DFT results

We ran HSE06 on Zn2CrTa2O8 (C2/c, monoclinic) and found that its theoretical VBM–CBM gap is 2.28 eV. When alpha-Ta3P is calculated with r2SCAN, the theoretical band gap in the presence of spin-orbit coupling is 0.00 eV. When Na2Cu2PuS4 (C2/m) is calculated with r²SCAN shifted to the HSE06 gap, the zero-frequency electronic refractive index is 2.73, the high-frequency dielectric constant ε∞ is 7.47, the index of refraction n for 589 nm light is 2.79, the birefringence in the long-wavelength limit is 0.667, the birefringence value (Δn) at λ = 589 nm is 0.637 and the E_onset (direct absorption, α = 1/μm) is 1.31 eV. We ran r2SCAN on Mg2InGa4 (P1, triclinic) and found that its plasma frequency ωp is 4.51 eV, its rms electron group velocity at EF is 7.41 ×10⁵ m/s, its figure of merit ρ0λ is 19.0 ×10⁻¹⁶ Ω m², its smallest intraband plasma frequency is 3.72 eV, its highest plasma frequency ωp in any direction is 4.89 eV and its figure of merit ρλ along the optimal transport axis is 16.4 ×10⁻¹⁶ Ω m². When CaYPuO6 (P-31c, trigonal) is calculated with r²SCAN+U, the minimum Pu–O interatomic distance is 2.00 Å, the minimum Y–O interatomic distance is 2.26 Å and the minimum Ca–O interatomic distance is 2.42 Å. When La2W2Si2C (C2/m, monoclinic) is calculated with r2SCAN, the electronic density of states N(EF) with SO coupling is 0.24 per eV per atom and the SOC-corrected cohesive energy is 6.19 eV atom⁻¹. We ran r²SCAN with spin–orbit coupling on Ca3CoScO6 (R-3c, rhombohedral) and found that its spin splitting of the valence band is 0.00 meV, its α (VB spin splitting) is 0.00 eV Å, its conduction-electron spin splitting is 0.00 meV and its spin-splitting strength α in the conduction band is 0.00 eV Å. When InSnTe3 (P-31m) is calculated with r²SCAN+rVV10, the theoretical Eg (direct) is 0.74 eV and the theoretical band gap in the presence of spin-orbit coupling is 0.38 eV. When BaPH (R3m) is calculated with r2SCAN, the electron DOS effective mass is 1.2 m_e, the effective density of states for electrons at T = 300 K is 3.1e+19 cm⁻³, the spacing of the two lowest CBs is 3.39 eV, the effective mass (holes) is 0.52 m_e, the DOS effective mass m*_DOS (holes) is 0.90 m_e and the effective density of states at the valence band edge at 300 K is 2.1e+19 cm⁻³. We ran r2SCAN on La2Pt3Sn (P63/mmc, hexagonal) and found that its per-atom electron population of the occupied Sn(5s) states is 1.4, its centre of gravity of the occupied Sn 5s states with respect to the Fermi energy is -7.70 eV, its per-atom electron population of the occupied Sn(5p) states is 2.8 and its centre of gravity of the occupied Sn 5p states with respect to the Fermi energy is -2.50 eV. When BaH2 (P63/mmc) is calculated with r2SCAN, the heat of formation is -0.62 eV atom⁻¹. In experiments on BaH2 (α, PbCl2 type, Pnma), the formation enthalpy is -172 kJ/mol (298 K). When SrCd3O4 (Cmmm, orthorhombic) is calculated with r²SCAN shifted to the HSE06 gap, the RI at 589 nm (along a) is 2.38, the index of refraction along b at a wavelength of 589 nm is 2.37 and the refractive index n in the crystallographic c direction at λ = 589 nm is 2.36. We ran r2SCAN on LaCu2SiP (I4mm, tetragonal) and found that its plasma frequency ωp is 3.44 eV, its rms electron group velocity at EF is 6.01 ×10⁵ m/s, its figure of merit ρ0λ is 26.4 ×10⁻¹⁶ Ω m², its smallest intraband plasma frequency is 2.83 eV, its highest plasma frequency ωp in any direction is 3.71 eV and its figure of merit ρλ along the optimal transport axis is 23.3 ×10⁻¹⁶ Ω m². We ran r2SCAN on Fe3Sb (Fm-3m, cubic) and found that its reflectance trough wavelength is 510 nm and its reflectance R(λ_dip) is 42 %. We ran r2SCAN on Hf2PtAl2 (P4/mbm, tetragonal) and found that its electronic density of states at the Fermi level N(EF) is 0.32 per eV per atom. We ran r2SCAN on Be4B (P4/nmm, tetragonal) and found that its imaginary part of the interband dielectric function at 3 eV is 12 and its imaginary part of the interband dielectric function at 5 eV is 12.